Calculated properties

| crystal | space group | case | theory | remark | work function Φ [eV] |
|---|---|---|---|---|---|
| SrAu4CuGa2 | R-3m, rhombohedral | (10-10) surface plane, 3.8 Å film | DFT (r2SCAN) | doubtful | 4.23 |